{"compound": "BiSbSeTe2", "system": "nanosheet", "method": "HSE06@PBE", "remark": "doubtful", "ionization energy [eV]": 5.48}
{"compound": "Mo2GaC MAX phase", "space_group": "P63/mmc", "system": "+0.75% biaxial strain in the (0001) plane", "method": "PET-OMat-S (machine-learned potential)", "mean atomic volume [Å³ per atom]": 13.6}
{"compound": "SnCuO2", "space_group": "P4mm", "method": "PBE+D3(BJ)", "remark": "doubtful", "mean atomic volume [Å³ per atom]": 15.5}
{"compound": "MnCoNi2", "space_group": "Pmmm", "system": "-2.4% uniaxial strain along [100]", "method": "GGA-PBEsol", "lattice parameter along the a axis [Å]": 2.402, "b [Å]": 3.552, "lattice constant c [Å]": 4.929, "crystal density [g/cm3]": 9.132, "average nearest-neighbor distance [Å]": 2.402, "shortest Co nearest-neighbour distance [Å]": 2.402}
{"compound": "Ba2OI2", "space_group": "Cmmm", "system": "-1% uniaxial strain along [010]", "method": "WC", "strain energy [meV per atom]": 0.283, "uniaxial stress (+ tensile, − compressive) [GPa]": -0.273}
{"compound": "ordered Sc0.5Ga0.5N", "space_group": "P4/mmm", "system": "on the lattice of ScInN2", "method": "PET-OMat-S (machine-learned potential)", "B_0 [GPa]": 105}
{"compound": "tetragonal barium titanate", "system": "+1% uniaxial strain along [001], other dimensions held", "method": "GW (G0W0 from PBEsol)", "calculated band gap [eV]": 3.43, "lab value": "BaTiO3 (P4mm): band gap = 3.2 eV (undoped)"}
{"compound": "ZrNb2N3", "space_group": "P-3m1", "system": "on the lattice of TiNb2N3", "method": "GGA-PBEsol", "calculated band gap [eV]": 0.00}